Crystal & Symmetry & Case & Theory & Remark & ΔE$_{rel}$ at q = -2, initial geometry q = -3 [eV] & HR factor, q = -2, starting at the q = -3 geometry & Effective vibrational quantum ħΩ at charge -2 along the generalized coordinate Q between charge states -2 and -3 [meV] & ΔE$_{rel}$ at q = -3, initial geometry q = -2 [eV] & HR factor, q = -3, starting at the q = -2 geometry & Effective vibrational quantum ħΩ at charge -3 along the generalized coordinate Q between charge states -2 and -3 [meV] \\
\hline
monoclinic HfO2 & P21/c & interstitial Co, net spin 1 μB at charge -2 and 0 μB at charge -3 & DD-r²SCAN & one charge is never the lowest (negative U); may be a broken-symmetry spin state; such values missed their lab check & 0.86 & 28 & 24 & 0.86 & 27 & 25 \\